formula  symmetry  case  functional  remark  result
AlGaInO$_6$Sc  #146  mercury dopant on an aluminum site, sublattice concentration 1/4  DFT-LDA  -  net spin magnetisation per cell 1 Bohr magnetons; largest on-site spin moment 0.188 Bohr magnetons
MgBe3O4  Cm  neutral Be vacancy (site 1 of 3), 32-atom cell  DFT (PBE)  doubtful  net spin magnetisation per cell 2 Bohr magnetons
tetragonal lead titanate  -  chlorine dopant on an oxygen site (next to 1 Ti), Cl doping level: 5.56%  HSEsol  -  net spin magnetisation per cell 0.999 Bohr magnetons; largest on-site spin moment 0.727 Bohr magnetons
Ge$_7$Si$_5$  #156  arsenic dopant on a germanium site (site 6 of 7), As doping level: 3.57%  optB86b-vdW  doubtful  net spin magnetisation per cell 0.001 Bohr magnetons; largest on-site spin moment 0.000 Bohr magnetons
tungsten trioxide  #65  neutral tungsten-site vacancy, (110)-oriented, in-plane biaxial strain of +0.75%, supercell size 32 atoms  DFT (PBEsol)  doubtful: the moment doesn't fit the electron count, so bands are partly filled on this k-mesh  net spin magnetisation per cell 5.779 Bohr magnetons; largest on-site spin moment 0.958 Bohr magnetons
ordered In$_{0.5}$Ga$_{0.25}$Al$_{0.25}$As  #160  neutral antisite indium on the arsenic sublattice (next to 4 In), 32-atom supercell  r2SCAN meta-GGA  doubtful  net spin magnetisation per cell 0.223 Bohr magnetons; largest on-site spin moment 0.037 Bohr magnetons
rubidium chloride  #166  barium dopant on a rubidium site, biaxial ε$_∥$ = +1% on (111), 25% Ba  PBE+D3(BJ)  doubtful  net spin magnetisation per cell 0.280 Bohr magnetons; largest on-site spin moment 0.042 Bohr magnetons
ordered NaMnAs$_{0.5}$Sb$_{0.5}$  #99  zirconium dopant on a sodium site (9-fold site), sublattice concentration 1/8  DFT (PBEsol)  doubtful: the moment doesn't fit the electron count, so bands are partly filled on this k-mesh  net spin magnetisation per cell 0.634 Bohr magnetons; largest on-site spin moment 3.370 Bohr magnetons
CuIn$_2$LiSe$_4$  #82  titanium dopant on an indium site (site 1 of 2), Ti doping level: 25%  DFT (PBEsol)  -  net spin magnetisation per cell 0.958 Bohr magnetons; largest on-site spin moment 0.629 Bohr magnetons
As$_3$Ga$_2$In  #146  titanium dopant on an indium site (site 2 of 2), sublattice concentration 1/4  DFT-LDA  doubtful: the moment doesn't fit the electron count, so bands are partly filled on this k-mesh  net spin magnetisation per cell 0.875 Bohr magnetons; largest on-site spin moment 0.738 Bohr magnetons
BiInS$_3$  -  germanium dopant on an indium site in a sheet, sublattice concentration 1/7  DFT (PBEsol)  -  net spin magnetisation per cell 1 Bohr magnetons; largest on-site spin moment 0.171 Bohr magnetons
S$_2$Se$_2$VW  #156  neutral oxygen interstitial defect, 24-atom supercell  PBE+D3(BJ)  -  net spin magnetisation per cell 0.178 Bohr magnetons; largest on-site spin moment 0.092 Bohr magnetons
wollastonite (CaSiO3)  P-1  B substituting for Si (site 2 of 3), 1 in 6  r²SCAN+rVV10  -  net spin magnetisation per cell 1 Bohr magnetons; largest on-site spin moment 0.471 Bohr magnetons
LaOS  #64  nitrogen dopant on a sulfur site, N doping level: 8.33%  DFT (PBEsol)  doubtful  net spin magnetisation per cell 1 Bohr magnetons
ordered Sc$_{0.5}$Al$_{0.5}$N  #65  neutral aluminum-site vacancy, in-plane biaxial strain of +1.6%, (110) orientation (pseudocubic {100}), 32-atom simulation cell  DFT (PBEsol)  doubtful: the moment doesn't fit the electron count, so bands are partly filled on this k-mesh  net spin magnetisation per cell 0.812 Bohr magnetons; largest on-site spin moment 0.053 Bohr magnetons
KH2N  P21/m  neutral N interstitial, 32-atom cell  r2SCAN meta-GGA  -  net spin magnetisation per cell 1 Bohr magnetons; largest on-site spin moment 0.319 Bohr magnetons